DFT results

CuAu-I ordered InGaAs2 (space group P-4m2), S on As's site next to a vacancy of Ga, In and Ga in alternate (001) planes (the real alloy is mostly random), charge -2, atom: As with 1 Ga at 2.43 Å and 2 In at 2.59 Å, 2.2 Å from the defect by DFT-r2SCAN -> Bader charge of As (ground state) -0.53 e, change in the Bader charge of As (from the perfect crystal) 0.16 e
perovskite-type SrZrO₃ in which zinc replaces 1 of the zirconium atoms and lanthanum replaces 2 of the strontium atoms in 8 formula units, lowest-energy configuration found, zero stress, space group P1, pseudocubic axes with a ≤ b ≤ c by PBEsol on r2SCAN+rVV10 geometries (remark: not checked against measurements) -> mean Born effective charge of Sr along a 2.52 e, mean Born effective charge of Sr along b 2.52 e, mean Born effective charge of Sr along c 2.58 e, mean Born effective charge of La along a 3.85 e, mean Born effective charge of La along b 4.34 e, mean Born effective charge of La along c 4.01 e
SiH₂I₂ on α-cristobalite SiO₂(101) with 4.9 F/nm², intact molecule, surface coverage 0.61 nm^-2 by ωB97M-V//r2SCAN+rVV10 (remark: not checked against measurements) -> adsorption energy (negative if bound) -0.50 eV
beryllium grain-boundary diffusion along the CSL Σ5 (310)[001] symmetric tilt boundary in face-centred cubic rhodium by DFT-PBEsol (remark: the same calculation in r2SCAN missed its lab check) -> segregation energy from its most stable site in bulk Rh (negative if bound) -0.97 eV